When HfTaN (P4/nmm) is calculated with HSE, the calculated electronic band gap is 0.00 eV.
We ran HSE on MnGaNbO6 (P42nm) and found that its calculated minimum direct band gap is 2.41 eV.